monoclinic AlIn4P2As3 (space group Cm, monoclinic) was studied in rMS-RPBEl, where its mh* (harmonic average over directions) equals 0.129 m0. A sheet of ZrSn2S6 (space group P-31m) (2 layers) was studied in rVV10, where its mh* (harmonic average over directions) equals 1.993 m0. Within HSE06, monoclinic Cu4MgCaSi2Se6Te2 (space group Cm, monoclinic) is found to have a mh* (harmonic average over directions) of 0.606 m0 and a mixing energy relative to MgCu2SiSe3Te and CaCu2SiSe3Te in the Cm structure of 13.75 meV per atom. Within HSE06, rhombohedral HfZn2GeO6 (space group R3, rhombohedral) (remark: doubtful) is found to have a mh* (harmonic average over directions) of 1.287 m0. Within AM05, orthorhombic Sr2Ba2O3 (space group Cmm2, orthorhombic) is found to have a mh* (harmonic average over directions) of 0.995 m0, a Voigt–Reuss–Hill shear modulus of 11.46 GPa, a Young's modulus (Voigt–Reuss–Hill average) of 31.55 GPa, a highest zone-center phonon frequency of the computed cell of 356.0 cm-1, a νH of 0.377 and a vL (polycrystal) of 3.723 km/s. Within r²SCAN, HfH2Se2 (space group C2/m) is found to have a mh* (harmonic average over directions) of 0.298 m0. trigonal MgSr2S3 (space group P-3m1, trigonal) was studied in PBEsol, where its mh* (harmonic average over directions) equals 0.488 m0, its Voigt–Reuss–Hill shear modulus equals 33.60 GPa, its Young's modulus (Voigt–Reuss–Hill average) equals 84.83 GPa, its c11 equals 97.15 GPa and its c12 equals 40.09 GPa. Within r²SCAN+D3(BJ)-ATM, CaSnTeO6 (space group P312) is found to have a mh* (harmonic average over directions) of 3.643 m0. monoclinic AlInPSb (space group Cm, monoclinic) was studied in PBEsol, where its mh* (harmonic average over directions) equals 0.181 m0 and its highest zone-center phonon frequency of the computed cell equals 365.4 cm-1. Within r²SCAN+D3(BJ), rhombohedral sodium hexachloropalladate(IV) (Na2PdCl6) (space group R-3, rhombohedral) (remark: doubtful) is found to have a mh* (harmonic average over directions) of 1.479 m0. triclinic ScSe2 (space group P-1, triclinic) was studied in r²SCAN, where its mh* (harmonic average over directions) equals 0.451 m0. monoclinic barium thiosilicate (Ba2SiS4) (space group P21/m, monoclinic) was studied in PBEsol (remark: doubtful), where its mh* (harmonic average over directions) equals 0.657 m0. Within LDA, Ba4TeSe3 (space group Im-3m) is found to have a mh* (harmonic average over directions) of 0.244 m0. Within SOGGA11, SrGa2O4 (space group Fd-3m) is found to have a mh* (harmonic average over directions) of 3.271 m0. A free-standing 2D crystal of orthorhombic BiSbTe3 (space group Pmn21, orthorhombic) (2L) was studied in r²SCAN+D3(BJ) (remark: doubtful), where its mh* (harmonic average over directions) equals 0.564 m0. Within PBEsol, orthorhombic NbTaSr2O7 (space group Amm2, orthorhombic) (remark: doubtful) is found to have a mh* (harmonic average over directions) of 2.091 m0. Bi2Sb2STe5 (space group Cm) was studied in r²SCAN+D3(BJ), where its mh* (harmonic average over directions) equals 0.164 m0. monoclinic Mg2Ge3O8 (space group C2/m, monoclinic) was studied in WC, where its mh* (harmonic average over directions) equals 2.568 m0. Re2SSe2Te (space group P-1) was studied in LAK, where its mh* (harmonic average over directions) equals 0.922 m0. Within LAK, monoclinic Ni2PtPdHf4Si4 (space group Pm, monoclinic) is found to have a mh* (harmonic average over directions) of 0.578 m0 and a mixing energy relative to Hf2PtNiSi2 and Hf2PdNiSi2 in the R3m structure of 0.349 meV per atom. Within WC, monoclinic CuBaSbTe3 (space group P21/m, monoclinic) is found to have a mh* (harmonic average over directions) of 0.858 m0. A free-standing 2D crystal of trigonal magnesium iodide (MgI2) (space group P3m1, trigonal) (4L) was studied in rVV10, where its mh* (harmonic average over directions) equals 2.659 m0. Within optB88-vdW, monoclinic Mo2W3S7Se3 (space group Cm, monoclinic) is found to have a mh* (harmonic average over directions) of 0.767 m0. A sheet of CaOBr (space group C2/m) (2 layers) was studied in r²SCAN+D3(BJ), where its mh* (harmonic average over directions) equals 0.867 m0.